First-principles data

Calculations on CuAgCd$_{2}$Ga$_{2}$Se$_{6}$ [No. 1] with B3LYP (remark: doubtful: it includes the strain energy of another functional's geometry) yield an energy of mixing from AgCdGaSe3 and CuCdGaSe3 in the Cm structure of 4.939 meV/atom.